Calculations on a surface Zr atom (bonded to 6 O, and to F of the adsorbate; 1.4 Å below the adsorbate-free surface's top heavy atom; one of 2 alike) beside intact adsorbed SiF4 on bare monoclinic ZrO2(-111) (coverage 0.75 per nm²) with r2SCAN+rVV10 (remark: at best metastable, as a reacted form is lower) yield a shortest Zr–O bond of 2.11 Å, a Zr-O bond length (max) of 2.18 Å and a zirconium–fluorine bond distance to the adsorbate of 2.35 Å.